Within r2SCAN, tetragonal CoAu4Ni2Cu (P4mm) (remark: doubtful) is found to have a formation enthalpy of 0.1 eV/atom.

rhombohedral CdMnTe2 (R3m) was studied in rSCAN (remark: not the ground state), where its atomic volume equals 34 Å³ per atom.

monoclinic Ca2Fe2Ga2C (C2/m) was studied in TM (remark: doubtful: it includes the strain energy of another functional's geometry), where its formation enthalpy equals -0.1 eV/atom.

orthorhombic Rb2AuBi (Cmcm) was studied in PBEsol, where its density ρ equals 6.272 g/cm3, its mean NN distance equals 3.147 angstrom, its a equals 11.14 angstrom, its length of lattice vector b equals 7.900 angstrom, its unit-cell edge length c equals 6.942 angstrom and its average Rb-site bond length (15 nearest neighbors) equals 4.061 angstrom.

Within r2SCAN, CO2 (C2/c) is found to have a hole effective mass mh* harmonically averaged over directions of 3.303 m_e.

Within HSE06, monoclinic Pb5HgS6 (C2/m) (biaxial ε∥ = -1.6%, (001) plane) is found to have a distance from Pb to its farthest first-shell neighbor of 3.131 angstrom and an εzz (z normal to the (001) plane) of 1.688 %.

triclinic NaGaCl3Br (P1) (in the unit cell of AgGaCl3Br) was studied in PBEsol, where its theoretical minimum direct energy gap equals 4.180 eV.

Within HSE06, Hf3VCo4 (P4/mmm) (+2% biaxial strain in the (001) plane) is found to have a DOS within ~0.2 eV of EF of 0.284 states/eV per atom, an electron spin polarization in an energy window around EF of 50.12 % and a largest single-site spin moment (m_max) of 1.666 Bohr magnetons.